Q: What does DFT (PBEsol) give for Ca2C4N4SeS3 [P1]?
A: The heat of formation is -0.4 eV atom⁻¹.

Q: What does r2SCAN meta-GGA give for AgPbIrH6 [P3m1]?
A: The heat of formation is 0.1 eV atom⁻¹.

Task: estimate the DFT-LDA result for CaMnBr5Cl [P1] (remark: doubtful: it includes the strain energy of another functional's geometry).
Answer: heat of formation -1.5 eV atom⁻¹

Q: What does DFT (PBEsol) give for scandium indium aluminum nitride (ScIn2AlN4) [Amm2]?
A: The heat of formation is -0.8 eV atom⁻¹.

Task: estimate the DFT-LDA result for In5GaAs3P3 [P3m1] (remark: doubtful: it includes the strain energy of another functional's geometry).
Answer: heat of formation -0.2 eV atom⁻¹

Task: estimate the r2SCAN meta-GGA result for BaCu2SiS3Se [P1].
Answer: heat of formation -1.0 eV atom⁻¹

Task: estimate the vdW-DF3-opt1 result for LaPt2Au [P4/mmm].
Answer: heat of formation -0.8 eV atom⁻¹

Q: What does r2SCAN meta-GGA give for Ir2InGa intermetallic [P4/mmm]?
A: The heat of formation is -0.3 eV atom⁻¹.

Q: What does optB86b-vdW give for TaRhCo4 intermetallic [F-43m]?
A: The heat of formation is -0.2 eV atom⁻¹.

Task: estimate the PET-OMat-S (machine-learned potential) result for Mg4PdCu intermetallic [I422].
Answer: heat of formation -0.3 eV atom⁻¹

Task: estimate the PET-OMat-S (machine-learned potential) result for Ti5WAu2 intermetallic [P-4m2].
Answer: heat of formation -0.3 eV atom⁻¹

Task: estimate the r2SCAN meta-GGA result for Ca7MgSeSTe6 [Pm].
Answer: heat of formation -1.8 eV atom⁻¹

Task: estimate the rSCAN result for CoAg3C6N6 [P-31m] (remark: doubtful: it includes the strain energy of another functional's geometry).
Answer: heat of formation 0.3 eV atom⁻¹

Q: What does rSCAN give for CsSbBr6 [R-3] (remark: doubtful: it includes the strain energy of another functional's geometry)?
A: The heat of formation is -1.0 eV atom⁻¹.

Task: estimate the PET-MAD-S 1.6 (machine-learned potential) result for CsRbK2Se2 [P4mm].
Answer: heat of formation -1.3 eV atom⁻¹

Task: estimate the PET-OMAD-S (machine-learned potential) result for magnesium cadmium zinc sulfide (Mg3CdZn4S8) [P3m1].
Answer: heat of formation -1.0 eV atom⁻¹